When the band of the N-C stretch of CH3 bonded to N (mixed with the rock of CH3 bonded to C; the lower in wavenumber of 2 such; 2 modes per cell) at the reacting site after the step Hf(NEtMe)4 → Hf(NEtMe)3* + NEtMe* on clean Si(100)-p(2×2) with buckled dimers (1.2 nm² cell) is calculated with PBEsol (remark: the product may have lower forms), the mean bond length ⟨r⟩ of the stretching bonds is 1.461 Å.
When the band of the O-H stretch of OH bonded to Si (2 modes per cell) at the reacting site before the step O-H* + RuCp2 → O-Ru(C5H5)* + CpH on α-cristobalite SiO2(101) with 4.9 single silanols per nm² (1.6 nm² cell) is calculated with r2SCAN+rVV10, the mean bond length ⟨r⟩ of the stretching bonds is 0.964 Å and the Cartesian harmonic force constant k coupling the two atoms along their bond is 48.9 eV/Å².